DFT results

RbBiCr4O14 (space group P21/c, monoclinic), Sn-on-Bi substitution by r²SCAN with HSE06 band edges -> N_unpaired (q = +1) 0.00, N_unpaired (q = 0) 1, N_unpaired (q = -1) 0.00
strontium gallate (SrGa2O4) (space group P21/c, monoclinic), (001) surface, outermost layer 3 O, subsurface O, from the bulk band edges by r²SCAN -> VBM depth below vacuum 6.73 eV
CsTbZnSe3 (space group Cmcm, orthorhombic), F-on-Se substitution, 8f (0, 0.38, 0.56), growth conditions giving the lowest defect formation energy by r²SCAN+rVV10 with HSE06 band edges -> E_form at the VBM (q = +1) -0.34 eV, E_form at the VBM (q = 0) 1.90 eV, E_form at the VBM (q = -1) 3.82 eV
K2LiInAs2 (space group Cmce, orthorhombic), Sn-on-In substitution by HSE06 -> trap level E_t − E_v (0/+) 1.40 eV, trap depth E_c − E_t (0/+) 0.02 eV
CaCrF6(01-12) surface (space group R-3, rhombohedral), outermost layer F, subsurface 2 F, from the bulk band edges by HSE06 -> VBM depth below vacuum 10.08 eV
Ag10Si4O13 (space group P-1, triclinic), B-on-Si substitution, chemical potentials from equilibrium with the compound's decomposition products, position 2i, (x, y, z) = (0.22, 0.58, 0.75) by r²SCAN with HSE06 band edges (remark: further charges may be stable) -> defect formation energy with E_F halfway between the VBM and CBM 0.57 eV
yttrium orthoscandate (YScO3) (space group Ibca, orthorhombic), vacant O site, 16f site, fractional coordinates 0.12, 0.11, 0.16 by DD-RSH-CAM (remark: further charges may be stable) -> zero-phonon energy for hole capture at a centre of charge +1 4.26 eV, lattice reorganization energy λ (h⁺ capture, initial q = +1) 1.14 eV, mean phonon energy of the q → q + 1 hole-capture transition with q = +1 56 meV, lower-bound Huang-Rhys factor for capture of a hole by the defect with charge +1 20.5, classical activation energy for non-radiative capture of a hole by the defect with charge +1 2.14 eV, luminescence peak if a centre of charge +1 captures a hole radiatively 3.12 eV
Mg0.625Zn0.375Se (space group P63mc), random alloy by r²SCAN+rVV10 -> ΔE_mix 13.0 meV per atom, mixing enthalpy interaction parameter 0.111 eV per shared site, ρ 3.99 g/cm^3, volume expansion relative to Vegard's rule 0.0 %
chalcopyrite zinc tin nitride(001) surface (space group I-42d, tetragonal), outermost layer Zn (out of ZnSn), subsurface 2 N, from the bulk band edges by HSE06 -> VBM depth below vacuum 5.23 eV
Y4Hf3O12 (space group P-1, triclinic), Hf-on-Y antisite, 2i site at (0.11, 0.13, 0.4), under the growth conditions most favorable for the defect by r²SCAN with HSE06 band edges -> E_form at the VBM (q = +1) -4.42 eV, E_form at the VBM (q = -1) 5.87 eV
La2YSi2(100) surface (space group P4/mbm, tetragonal), outermost layer a half layer of Y, subsurface Si by r²SCAN -> electron work function 3.14 eV
Sr3(BO3)P (space group P63/mmc, hexagonal), vacant P site by HSE06 -> trap level E_t − E_v (+/2+) 0.88 eV, trap depth E_c − E_t (+/2+) 2.03 eV, trap level E_t − E_v (0/+) 2.64 eV, trap depth E_c − E_t (0/+) 0.27 eV
cubic Y2O3 (space group Ia-3), interstitial Pd by r²SCAN with HSE06 band edges (remark: further charges may be stable) -> N_unpaired (q = +4) 0.00, N_unpaired (q = +3) 1, N_unpaired (q = +2) 0.00, N_unpaired (q = +1) 1, N_unpaired (q = 0) 0.00, N_unpaired (q = -2) 0.00
AgMg2AlSe4 (space group I-42m, tetragonal), vacant Al site by r²SCAN+rVV10 with HSE06 band edges (remark: further charges may be stable) -> ZPL (e⁻ capture at q = 0) 1.54 eV, reorganization energy for electron capture by the q = 0 defect 1.53 eV, mean phonon energy E_ph for capture of an electron by the 0 charge state 19 meV, lower-bound Huang-Rhys factor for capture of an electron by the defect with charge 0 80.2, classical electron capture barrier for charge state 0 0.00 eV
AgAuO2 (space group P21/c, monoclinic), Ag-on-Au antisite by r²SCAN with HSE06 band edges (remark: further charges may be stable) -> FWHM at 300 K of the luminescence from hole capture by a centre of charge -1 0.24 eV
monoclinic diarsenic triselenide, Co interstitial defect by r²SCAN+rVV10 with HSE06 band edges -> zero-phonon energy for hole capture at a centre of charge -1 1.12 eV, lattice reorganization energy λ (h⁺ capture, initial q = -1) 0.26 eV, mean phonon energy of the q → q + 1 hole-capture transition with q = -1 19 meV, lower-bound Huang-Rhys factor for capture of a hole by the defect with charge -1 13.9, classical activation energy for non-radiative capture of a hole by the defect with charge -1 0.71 eV, luminescence peak if a centre of charge -1 captures a hole radiatively 0.86 eV